{"formula": "amorphous InGaZnO4 capped with amorphous HfO2", "case": "Hf atom (bonded to 8 O at 1.99 to 2.49 Å; 2.0 Å from the defect's centre; 5.3 Å into the amorphous HfO2 from the interface) at an O vacancy (charge +2; 3.7 Å into the amorphous HfO2 from the interface) in a stack", "xc": "HSE06 ΔSCF", "remark": "atoms' shifts narrowly missed their lab check; one small model of the interface; includes a wider rearrangement of the stack; the frozen core made Hf's shifts 21% too large in test molecules", "Hf 4f CLS vs. the same atom with the defect absent [eV]": 0.69}
{"formula": "the reaction CH3C(O)CHC(CH2)O* → CH3CCHC(CH2)O* + O* on Al/Cu-terminated θ-CuAl2(101)", "xc": "harmonic transition-state theory on optB88-vdW//rev-vdW-DF2", "remark": "the same calculation in rev-vdW-DF2 missed its lab check on barriers", "log10(kf/s⁻¹) at 200 °C": 7.6, "log10(kf/s⁻¹) at 300 °C": 8.5, "log10(kf/s⁻¹) at 400 °C": 9.1, "log10 of the reverse rate constant in s⁻¹ at 300 °C, per site at unit coverages": -0.8}
{"formula": "amorphous phase of Hf2Si2O5N2", "case": "one Ar atom, at one cell's bottleneck, in a ring of 1 Hf, 5 Si, 4 N and 2 O atoms, centred 2.06 Å from the nearest atom of the undisturbed glass, closest contact Ar to O 2.43 Å", "xc": "r2SCAN+rVV10", "remark": "not checked against measurements; a learned potential made the glass", "ETS − E_gas for permeation (TS: highest point of the easiest path through the glass, gas: free-gas reference state) [eV]": 3.06, "zero-point energy correction to the permeation barrier [eV]": 0.04}
{"formula": "metal-ferroelectric-metal stack of (111)-oriented Pca2_1 HfO2 and Au(111) electrodes at zero bias", "case": "single-domain film of 6 cation layers, sharp interfaces, fcc Au electrodes strained to the film lattice, P relative to cubic fluorite", "xc": "TASK on r2SCAN+rVV10 geometries", "remark": "the same calculation in r2SCAN+rVV10 missed its lab check; the electrode is strained by up to 7.7%; an electrode reconstructed; includes any change in the interface's bonding", "change in electron barrier height on polarisation reversal (pointing away from the electrode minus towards it) [eV]": 0.67}